Simulation summary

## Na3BS3 (C2/c)
r2SCAN results
shear modulus of elasticity: 16 GPa
E: 38 GPa

## TbFe2Al (P-3m1)
r2SCAN results
shear modulus of elasticity: 51 GPa
E: 129 GPa

## Bi5CoFe4O15 (P1)
r2SCAN+U results
shear modulus of elasticity: 31 GPa
E: 81 GPa

## Na2CdS2 (P3m1)
r2SCAN+rVV10 results
shear modulus of elasticity: 18 GPa
E: 46 GPa

## CsAgSn3 (I4mm)
r2SCAN+rVV10 results
shear modulus of elasticity: 18 GPa
E: 47 GPa

## Sc3Co2Ge3 (Cmcm)
r2SCAN+rVV10 results
shear modulus of elasticity: 75 GPa
E: 186 GPa

## HfZrTi2Sb2 (I4mm)
r2SCAN results
shear modulus of elasticity: 46 GPa
E: 123 GPa

## LiMgVO4 (Cmcm)
r2SCAN+rVV10 results
shear modulus of elasticity: 62 GPa
E: 156 GPa

## inverse Heusler Co2FeAl
r2SCAN results
shear modulus of elasticity: 48 GPa
E: 130 GPa

## Ti6VIr5 (Cmmm)
r2SCAN results
shear modulus of elasticity: 88 GPa
E: 233 GPa

## Na5GdMo4O16 (I41/a)
r2SCAN+U results
shear modulus of elasticity: 23 GPa
E: 61 GPa

## Sc2TiO5 (Cmcm)
r2SCAN results
shear modulus of elasticity: 70 GPa
E: 185 GPa